Computed values

With r²SCAN+D3(BJ), we obtain for TaNb5C3Se6 (Cm) an average distance from Nb to its 3 nearest neighbors of 2.244 Å and an average distance from Ta to its 3 nearest neighbors of 2.223 Å.